Simulation summary

r2SCAN run on Cu5AgAl2 in P4/mmm finished: theoretical density = 7.742 g/cm³, mean nearest-neighbour distance = 2.579 Å, lattice parameter a = 3.780 Å, cell length c = 7.200 Å, average distance from the Al site to its 12 nearest neighbors = 2.631 Å
r2SCAN run on L12 Ni3Mn, uniaxial strain ε = -2% along [110] finished: theoretical density = 8.674 g/cm³, mean nearest-neighbour distance = 2.459 Å, shortest Mn nearest-neighbour distance = 2.459 Å, longest center-to-vertex distance in the Mn coordination polyhedron = 2.510 Å, mean strain normal to the load axis = 0.520 %
r2SCAN run on Ni2AuAgSr2Si4 in C222 finished: theoretical density = 6.492 g/cm³, mean nearest-neighbour distance = 2.624 Å, lattice parameter a = 6.037 Å, unit-cell edge length b = 9.991 Å, cell length c = 6.020 Å, average distance from the Ni site to its 4 nearest neighbors = 2.477 Å
r2SCAN run on AgNi in Pm-3m finished: theoretical density = 10.05 g/cm³, mean nearest-neighbour distance = 2.614 Å, lattice parameter a = 3.019 Å, average distance from the Ag site to its 8 nearest neighbors = 2.614 Å
r2SCAN run on HfIn2Br6 in C2/m finished: theoretical density = 4.945 g/cm³, mean nearest-neighbour distance = 2.776 Å, lattice parameter a = 12.84 Å, unit-cell edge length b = 7.454 Å, cell length c = 7.716 Å, lattice angle β of the conventional cell = 126.2 deg
PBEsol run on AlInTe2 in I4/mcm finished: theoretical density = 5.697 g/cm³, mean nearest-neighbour distance = 2.818 Å, lattice parameter a = 8.331 Å, cell length c = 6.670 Å, average distance from the Te site to its 2 nearest neighbors = 2.645 Å
r2SCAN run on osmium monoboride in Immm finished: theoretical density = 15.90 g/cm³, mean nearest-neighbour distance = 1.988 Å, lattice parameter a = 2.923 Å, unit-cell edge length b = 4.972 Å, cell length c = 5.780 Å, average distance from the Os site to its 6 nearest neighbors = 2.208 Å
r2SCAN run on NbTaBaO6 in Cm finished: theoretical density = 5.968 g/cm³, mean nearest-neighbour distance = 1.961 Å, lattice parameter a = 9.924 Å, unit-cell edge length b = 3.905 Å, cell length c = 7.861 Å, lattice angle β of the conventional cell = 112.1 deg
r2SCAN run on PdRb2S2 in Immm finished: theoretical density = 4.281 g/cm³, mean nearest-neighbour distance = 2.786 Å, lattice parameter a = 3.652 Å, unit-cell edge length b = 7.366 Å, cell length c = 9.847 Å, average distance from the Rb site to its 17 nearest neighbors = 3.758 Å
PBEsol run on AlLaSi in P-6m2 finished: theoretical density = 4.824 g/cm³, mean nearest-neighbour distance = 2.716 Å, lattice parameter a = 4.236 Å, cell length c = 4.296 Å, average distance from the Si site to its 3 nearest neighbors = 2.446 Å
r2SCAN run on Zn4Y3LaCa4 in Cm finished: theoretical density = 3.969 g/cm³, mean nearest-neighbour distance = 3.075 Å, lattice parameter a = 10.26 Å, unit-cell edge length b = 10.26 Å, cell length c = 7.063 Å, lattice angle β of the conventional cell = 111.3 deg
r2SCAN run on MoTaN2 in Pmn2_1 finished: theoretical density = 10.19 g/cm³, mean nearest-neighbour distance = 1.970 Å, lattice parameter a = 3.196 Å, unit-cell edge length b = 5.168 Å, cell length c = 6.016 Å, average distance from the Mo site to its 4 nearest neighbors = 2.029 Å
r2SCAN run on Al5P2As2Sb in R3m finished: theoretical density = 3.365 g/cm³, mean nearest-neighbour distance = 2.431 Å, lattice parameter a = 4.025 Å, cell length c = 49.44 Å, average distance from the Al site to its 4 nearest neighbors = 2.469 Å
PBEsol run on SnCaLi2Te2Se2 in Fmm2 finished: theoretical density = 4.797 g/cm³, mean nearest-neighbour distance = 2.693 Å, lattice parameter a = 9.283 Å, unit-cell edge length b = 10.64 Å, cell length c = 8.214 Å, average distance from the Ca site to its 8 nearest neighbors = 3.297 Å
r2SCAN run on Sn2FeMn in Fm-3m finished: theoretical density = 7.702 g/cm³, mean nearest-neighbour distance = 2.900 Å, lattice parameter a = 6.696 Å, average distance from the Sn site to its 8 nearest neighbors = 2.900 Å
r2SCAN run on IrNbTaHf in F-43m finished: theoretical density = 15.51 g/cm³, mean nearest-neighbour distance = 2.819 Å, lattice parameter a = 6.511 Å, average distance from the Hf site to its 8 nearest neighbors = 2.819 Å
r2SCAN run on BaZn2SiSn in I4mm finished: theoretical density = 5.966 g/cm³, mean nearest-neighbour distance = 2.793 Å, lattice parameter a = 4.646 Å, cell length c = 10.70 Å, average distance from the Si site to its 5 nearest neighbors = 2.626 Å
HSE06 run on ScRb3Cl6 in R-3 finished: theoretical density = 2.517 g/cm³, mean nearest-neighbour distance = 2.739 Å, lattice parameter a = 7.992 Å, cell length c = 18.39 Å, average bond length from Rb to its 6 closest atoms = 3.340 Å
r2SCAN run on B6Sb5P in P31m finished: theoretical density = 5.799 g/cm³, mean nearest-neighbour distance = 2.133 Å, lattice parameter a = 6.251 Å, cell length c = 5.963 Å, average bond length from P to its 4 closest atoms = 1.991 Å, average bond length from Sb to its 4 closest atoms = 2.270 Å
r2SCAN+rVV10 run on Ti2S2SeTe in P3m1 finished: theoretical density = 4.647 g/cm³, mean nearest-neighbour distance = 2.520 Å, lattice parameter a = 3.518 Å, cell length c = 12.21 Å, average distance from the Ti site to its 6 nearest neighbors = 2.542 Å
r2SCAN run on HfPS in P4/nmm finished: theoretical density = 8.040 g/cm³, mean nearest-neighbour distance = 2.637 Å, lattice parameter a = 3.594 Å, cell length c = 7.723 Å, average distance from the Hf site to its 9 nearest neighbors = 2.704 Å
PBEsol run on Ba2SeTe in R-3m finished: theoretical density = 5.214 g/cm³, mean nearest-neighbour distance = 3.339 Å, lattice parameter a = 4.761 Å, cell length c = 23.42 Å, average distance from the Ba site to its 6 nearest neighbors = 3.373 Å
r2SCAN run on CuAuZr4 in I422 finished: theoretical density = 8.592 g/cm³, mean nearest-neighbour distance = 2.792 Å, lattice parameter a = 6.810 Å, cell length c = 5.213 Å, average distance from the Au site to its 10 nearest neighbors = 2.829 Å
PBEsol run on Ac4N2O3 in C2/m finished: theoretical density = 8.598 g/cm³, mean nearest-neighbour distance = 2.486 Å, lattice parameter a = 12.58 Å, unit-cell edge length b = 3.806 Å, cell length c = 9.679 Å, lattice angle β of the conventional cell = 124.9 deg